First-principles data

amorphous 1:3:2 indium-gallium-zinc oxide, In atom (bonded to 6 O; 2.98 Å from the defect) at an O vacancy holding two H (charge +2; as one H on metal and a hydroxyl; the missing O was bonded to 2 Ga and 1 Zn; nearest metals Ga at 1.9 Å, Ga at 2.0 Å, Zn at 2.9 Å, Ga at 3.3 Å and Ga at 3.3 Å); DFT (r2SCAN) (remark: such values missed their lab check, which had only other elements; a learned potential made the glass); C_Q(¹¹⁵In): 305 MHz; ηQ: 0.54
amorphous indium gallium oxide with an atomic In:Ga ratio of 1:1, In atom (bonded to 7 O; 3.31 Å from the defect) at an O vacancy (charge +2; the missing O was bonded to 3 In; nearest metals In at 1.9 Å, In at 2.3 Å, In at 2.4 Å, In at 3.1 Å and Ga at 3.2 Å); HSE06 on r2SCAN geometries (remark: such values missed their lab check, which had only other elements; a learned potential made the glass); C_Q(¹¹⁵In): -124 MHz
amorphous In-Zn oxide (In:Zn = 5:1), In atom (bonded to 5 O; 3.72 Å from the defect) at an O vacancy (charge 0; the missing O was bonded to 1 In and 2 Zn; nearest metals In at 1.7 Å, Zn at 1.7 Å, Zn at 2.6 Å, In at 3.5 Å and In at 3.6 Å); LAK on r2SCAN geometries (remark: such values missed their lab check, which had only other elements; a learned potential made the glass); C_Q(¹¹⁵In): 221 MHz
low-density amorphous InGaZnO₄ (5.53 g/cm³), In atom (bonded to 6 O; to 5 O without the defect; 3.66 Å from the defect) at an O vacancy (charge +2; the missing O was bonded to 1 In, 2 Ga and 1 Zn; nearest metals In at 2.4 Å, Ga at 2.5 Å, Zn at 2.5 Å, Ga at 2.7 Å and Ga at 3.3 Å); LAK on r2SCAN geometries (remark: such values missed their lab check, which had only other elements; a learned potential made the glass); C_Q(¹¹⁵In): -141 MHz
amorphous 10:1:1 indium-gallium-zinc oxide, In atom (bonded to 6 O; to 5 O without the defect; 3.35 Å from the defect) at an O vacancy holding one H (charge +1; as H on metal; the missing O was bonded to 3 In; nearest metals In at 1.9 Å, In at 2.2 Å, In at 2.8 Å, In at 3.3 Å and In at 3.6 Å); HSE06 on r2SCAN geometries (remark: such values missed their lab check, which had only other elements; a learned potential made the glass); C_Q(¹¹⁵In): 145 MHz
amorphous 4:2:3 indium-gallium-zinc oxide, In atom (bonded to 6 O; 3.81 Å from the defect) at an O vacancy holding one H (charge +1; as H on metal; the missing O was bonded to 2 In and 2 Ga; nearest metals Ga at 1.8 Å, Ga at 2.1 Å, In at 2.5 Å, In at 2.5 Å and Zn at 3.2 Å); LAK on r2SCAN geometries (remark: such values missed their lab check, which had only other elements; a learned potential made the glass); C_Q(¹¹⁵In): 173 MHz
amorphous In-Ga-Zn oxide (In:Ga:Zn = 5:1:3), In atom (bonded to 5 O; 3.12 Å from the defect) at interstitial H (charge -1; as a hydroxyl; nearest metals Ga at 2.4 Å, Ga at 2.5 Å, In at 2.6 Å, Zn at 3.0 Å and In at 3.1 Å); DFT (r2SCAN) (remark: such values missed their lab check, which had only other elements; a learned potential made the glass; it may ionize in a larger cell; metals trap two of the electrons, and in HSE06 such forms are almost never as stable as charge +1; includes a lasting rearrangement of the glass); C_Q(¹¹⁵In): -230 MHz; ηQ: 0.05
amorphous In-Ga-Zn oxide (In:Ga:Zn = 4:1:1), In atom (bonded to 5 O; 2.67 Å from the defect) at interstitial H (charge +1; as a hydroxyl; nearest metals Ga at 2.4 Å, In at 2.7 Å, In at 2.7 Å, Ga at 2.9 Å and Ga at 3.1 Å); LAK on r2SCAN geometries (remark: such values missed their lab check, which had only other elements; a learned potential made the glass); C_Q(¹¹⁵In): 372 MHz
amorphous In-Ga oxide (In:Ga = 3:1), In atom (bonded to 4 O; to 5 O without the defect; 2.17 Å from the defect) at an O vacancy holding one H (charge -1; as H on metal; the missing O was bonded to 4 In; nearest metals Ga at 1.6 Å, In at 2.2 Å, In at 2.3 Å, In at 2.6 Å and In at 3.7 Å); LAK on r2SCAN geometries (remark: such values missed their lab check, which had only other elements; a learned potential made the glass; it may ionize in a larger cell; metals trap two of the electrons, and in HSE06 such forms are almost never as stable as charge +1); C_Q(¹¹⁵In): 329 MHz
amorphous In-Ga-Zn oxide (In:Ga:Zn = 2:1:2), In atom (bonded to 5 O; 2.68 Å from the defect) at interstitial H (charge -1; as a hydroxyl; nearest metals Zn at 2.6 Å, In at 2.7 Å, In at 2.7 Å, Zn at 2.9 Å and In at 2.9 Å); HSE06 on r2SCAN geometries (remark: such values missed their lab check, which had only other elements; a learned potential made the glass; it may ionize in a larger cell; metals trap two of the electrons, and in HSE06 such forms are almost never as stable as charge +1); C_Q(¹¹⁵In): 282 MHz
amorphous In-Ga oxide (In:Ga = 2:1), In atom (bonded to 6 O; 2.58 Å from the defect) at interstitial H (charge -1; as a hydroxyl; nearest metals In at 2.4 Å, In at 2.6 Å, In at 2.7 Å, In at 2.8 Å and Ga at 3.1 Å); DFT (r2SCAN) (remark: such values missed their lab check, which had only other elements; a learned potential made the glass; metals trap two of the electrons, and in HSE06 such forms are almost never as stable as charge +1); C_Q(¹¹⁵In): 236 MHz; ηQ: 0.59
amorphous In-Ga-Zn oxide (In:Ga:Zn = 3:1:1), In atom (bonded to 6 O at 2.08 to 2.35 Å), defect-free, quenched sample 4; r2SCAN with semicore states (remark: such values missed their lab check, which had only other elements; a learned potential made the glass; the sign means little, as η is near 1); C_Q(¹¹⁵In): 208 MHz